Calculated properties

N6TaW5 (C2/m, no. 12) by MACE-MPA-0 (machine-learned potential) → isotropic shear modulus μ (Hill approximation) 205.2 GPa, aggregate Young's modulus Y (VRH) 538.6 GPa